{"compound": "Ir (iridium)", "space_group": "Fm-3m", "system": "isolated [110] wire in vacuum, 0.45 nm in diameter,, 3 atoms per repeat", "method": "DFT-r2SCAN", "remark": "the relaxation wasn't fully converged; magnetic here, unlike the bulk, perhaps spuriously; functionals differ widely on its moments; a lower magnetic state may have been missed", "density of states at the Fermi level [states/(eV atom)]": 1.12}
{"compound": "Al3Nb", "space_group": "I4/mmm", "system": "randomly placed Al atoms on Nb sites, D022 structure, 12.0 per 100 lattice sites, or 48% of the Nb sites", "method": "DFT-PBEsol", "remark": "a cell changed shape, which a film might not allow", "density of states at the Fermi level [states/(eV atom)]": 0.37}
{"compound": "Mo (molybdenum)", "space_group": "Im-3m", "system": "free-standing (110) slab, 1.78 nm thick,, 8 atomic layers, with 7.1 F atoms/nm² adsorbed in an ordered layer on the top face", "method": "DFT-r2SCAN", "density of states at the Fermi energy per conductor atom [states/(eV atom)]": 0.653}
{"compound": "Ag (silver)", "space_group": "Fm-3m", "system": "isolated [111] wire in vacuum, 1.31 nm in diameter,, 55 atoms per repeat", "method": "PBEsol on rescaled r2SCAN geometries", "density of states at the Fermi level [states/(eV atom)]": 0.324}